DFT results

evGW0 from r2SCAN predicts that YAlTe3 [Ama2] has a minimum direct band gap (evGW0) of 2.45 eV.
evGW0 from r2SCAN gives Y4Al6O15 [C2/c] a minimum direct band gap (evGW0) of 7.15 eV.